Computed values

At the MS0 level, rutile NiO$_{2}$ (remark: doubtful: it includes the strain energy of another functional's geometry) shows a formation energy of -0.87 eV/atom.

At the DFT-PBEsol level, LaCuSO (space group R3m, #160) shows an elastic constant C11 of 108.3 GPa, an elastic constant C12 of 50.78 GPa, an elastic constant C13 of 57.76 GPa, an elastic constant C33 of 168.9 GPa and an elastic constant C44 of -3.79 GPa.

According to DFT-PBEsol, Cu$_{3}$BiS$_{4}$ (space group P$\bar{4}$3m, #215) has a formation energy of -0.24 eV/atom.

At the DFT-PBEsol level, BaSiOSe$_{2}$ (space group P2$_{1}$2$_{1}$2$_{1}$, #19) shows an elastic Debye temperature of 212.9 K.

At the mBJ level, CO (space group Pnma, #62) (under an applied pressure of 0.5 GPa) (remark: doubtful) shows a hole mass (harmonic mean over directions) of 7.833 m_e.

At the PET-OMat-S (machine-learned potential) level, Ba$_{2}$Mn$_{3}$Sb$_{2}$O$_{2}$ (space group I4/mmm, #139) (remark: doubtful: it relaxed to a cell whose proportions differ from the given one's by over 8%) shows an elastic constant C44 of 33.66 GPa, a Poisson's ratio (Hill average) of 0.243, a longitudinal speed of sound in a polycrystal of 4.034 km/s, a transverse speed of sound in a polycrystal of 2.349 km/s and an elastic Debye temperature of 270.3 K.

According to PET-OMat-S (machine-learned potential), Sr2Pt3LiSn4 (space group P-4m2) has an elastic constant C11 of 100.7 GPa, an elastic constant C12 of 42.71 GPa, an elastic constant C13 of 66.47 GPa, an elastic constant C33 of 91.58 GPa and an elastic constant C44 of -16.35 GPa.

According to DFT-PBEsol, CaH$_{2}$ (space group P4/nmm, #129) has a shear modulus (Hill average) of 33.75 GPa, a Young's modulus (Hill average) of 81.44 GPa, a Poisson's ratio (Hill average) of 0.207, a longitudinal speed of sound in a polycrystal of 6.767 km/s, a transverse speed of sound in a polycrystal of 4.115 km/s and an elastic Debye temperature of 596.4 K.